First-principles data

We ran r2SCAN with HSE06's shift on glassy Hf/Si-doped Al2O3 (7 cation % Hf and 7 cation % Si) (remark: a learned potential made the glass) and found that its calculated Tauc gap energy E_T is 5.92 eV and its index of refraction at 633 nm is 1.714.

When glassy Y19.8Zr9.5Al6.6Hf5.4O38.2N20.6 is calculated with r2SCAN with HSE06's shift (remark: a learned potential made the glass), the calculated Tauc gap energy E_T is 3.58 eV and the index of refraction at 633 nm is 2.242.